Computed values

According to GGA-PBE, ordered Hf₀.₂Ti₀.₈N [Immm] (8 GPa) has a lattice constant a of 3.024 Å, a unit cell dimension b of 4.282 Å, a lattice parameter c of 15.13 Å, a mass per unit volume of 7.459 g/cm3, a mean nearest-neighbor separation of 2.113 Å and a min. N–1NN distance of 2.099 Å.

According to optB88-vdW, MoReSe₄ [P-6m2] (6 GPa) has a mean density of states in a window of roughly ±0.2 eV centred on EF of 0.463 states/eV per atom.

According to GGA-PBE, Tm₃Co₂Ni₂C₇ [Cmcm] has an atomic volume of 9.9 A^3/atom.

According to PET-OMat-S (machine-learned potential), GeSi₂N₄ [Pm] has an atomic volume of 11.3 A^3/atom.